Simulation summary

With DD-RSH-CAM, we obtain for P_Si in Cu2SiSeS2 (Imm2, No. 44) a (+/0) donor level above the valence band of 0.68 eV, a (+/0) donor level below the conduction band of 0.98 eV, a (0/-) acceptor level above the valence band of 1.24 eV and a (0/-) acceptor level below the conduction band of 0.42 eV.
With DD-RSH-CAM, we obtain for Li on Mg's site in MgBeSe2 (I-42d) (remark: further charges may be stable) a (+/0) donor level above the valence band of 0.64 eV, a (+/0) donor level below the conduction band of 3.64 eV, a (0/-) acceptor level above the valence band of 0.77 eV and a (0/-) acceptor level below the conduction band of 3.51 eV.
Calculations on Bi_i in Bi6HfO16P2 (C2, No. 5) with r2SCAN with HSE06 band edges yield a (3+/2+) triple donor level above the valence band of 2.57 eV, a (3+/2+) triple donor level below the conduction band of 1.54 eV, a (2+/+) double donor level above the valence band of 2.83 eV, a (2+/+) double donor level below the conduction band of 1.28 eV, a (+/-) transition level above the valence band of 3.06 eV and a (+/-) transition level below the conduction band of 1.05 eV.
With HSE06 hybrid DFT, we obtain for C on O's site next to Li on Ga's site in β-Ga2O3 (C2/m) (remark: C_O–Li_Ga(-1) has rearranged away from the named sites; C_O–Li_Ga(-2) has rearranged away from the named sites) a (-/2-) double acceptor level above the valence band of 3.66 eV and a (-/2-) double acceptor level below the conduction band of 0.52 eV.
With r2SCAN with HSE06 band edges, we obtain for H_i in ZnCdSi2P4 (I-4, No. 82) a (+/-) transition level above the valence band of 1.48 eV and a (+/-) transition level below the conduction band of 0.65 eV.
Calculations on interstitial Si in Al2SiO5 (Pnnm) with DD-RSH-CAM yield a (4+/2+) transition level above the valence band of 3.60 eV, a (4+/2+) transition level below the conduction band of 5.79 eV, a (2+/+) double donor level above the valence band of 6.66 eV, a (2+/+) double donor level below the conduction band of 2.74 eV, a (+/0) donor level above the valence band of 6.87 eV and a (+/0) donor level below the conduction band of 2.53 eV.
With r2SCAN with HSE06 band edges, we obtain for Zr_Y in high-temperature yttrium borohydride (remark: further charges may be stable) a (+/0) donor level above the valence band of 4.16 eV, a (+/0) donor level below the conduction band of 1.73 eV, a (0/-) acceptor level above the valence band of 5.71 eV and a (0/-) acceptor level below the conduction band of 0.19 eV.
With r2SCAN with HSE06 band edges, we obtain for La_Sr in strontium imide (SrNH) (Pnma, No. 62) a (+/0) donor level above the valence band of 3.16 eV and a (+/0) donor level below the conduction band of 0.01 eV.